Calculated properties

TmHfN2 (R-3m) was studied in r2SCAN meta-GGA, where its modulus of rigidity (G) equals 177 GPa and its E equals 424 GPa. Within r2SCAN+U, V3(BO3)2 (Pnnm) is found to have a modulus of rigidity (G) of 67 GPa and an E of 175 GPa. Ba8Sr7Eu(O2)16 (P1) was studied in r2SCAN meta-GGA, where its modulus of rigidity (G) equals 35 GPa and its E equals 91 GPa. Within r2SCAN meta-GGA, LuSc(BO3)2 (R-3) is found to have a modulus of rigidity (G) of 77 GPa and an E of 201 GPa. Within r2SCAN meta-GGA, Sm2Ir2O7 pyrochlore is found to have a modulus of rigidity (G) of 82 GPa and an E of 218 GPa. Sc4AlN3 (Cmcm) was studied in r2SCAN meta-GGA, where its modulus of rigidity (G) equals 116 GPa and its E equals 276 GPa. MnCo10B3 (Fm-3m) was studied in r2SCAN meta-GGA, where its modulus of rigidity (G) equals 94 GPa and its E equals 246 GPa. Within DFT (PBEsol), Mg2RhPt2 (I4/mmm) is found to have a modulus of rigidity (G) of 66 GPa and an E of 174 GPa.